First-principles data

DFT (LDA) run on W3TaCN3 (space group P3m1) (remark: doubtful: it includes the strain energy of another functional's geometry) finished: ΔHf = -0.7 eV per atom
DFT (LDA) run on Cd4Se3Te (space group Pmm2) finished: ΔHf = -0.5 eV per atom
r²SCAN+rVV10 run on TaNbO5 (space group P21/m) (remark: doubtful: it includes the strain energy of another functional's geometry) finished: ΔHf = -3.0 eV per atom
DFT (PBE) run on Pt4SiGe (space group P-6m2) (remark: doubtful: it includes the strain energy of another functional's geometry) finished: ΔHf = -0.3 eV per atom